[PET-OMat-S (machine-learned potential)] Hf2PbSiO8 (Cmm2): Hill-averaged shear modulus GH = 93.33 GPa, E_VRH = 241.2 GPa, VRH Poisson's ratio = 0.292, longitudinal sound speed in the polycrystalline material = 6.153 km/s, transverse acoustic velocity vT in polycrystalline form = 3.334 km/s, θD from the mean sound velocity = 485.6 K
[SevenNet-l3i5 (machine-learned potential)] Al1 Ga1 Hg1 S3 Se1 (P1): Hill-averaged shear modulus GH = 18.11 GPa, E_VRH = 46.32 GPa, VRH Poisson's ratio = 0.279, longitudinal sound speed in the polycrystalline material = 3.585 km/s, transverse acoustic velocity vT in polycrystalline form = 1.986 km/s, θD from the mean sound velocity = 227.1 K
[PBEsol+D3] Au1 H2 Li1 (R-3m): Hill-averaged shear modulus GH = 27.22 GPa, E_VRH = 69.74 GPa, elastic tensor component C11 = 82.57 GPa, elastic tensor component C12 = 40.03 GPa, elastic tensor component C13 = 27.32 GPa, elastic tensor component C33 = 126.5 GPa
[PET-OMAD-S (machine-learned potential)] Pd1 Si2 W1 (P4/mmm): Hill-averaged shear modulus GH = 42.87 GPa, E_VRH = 120.0 GPa, elastic tensor component C11 = 244.3 GPa, elastic tensor component C12 = 216.3 GPa, elastic tensor component C13 = 132.7 GPa, elastic tensor component C33 = 337.1 GPa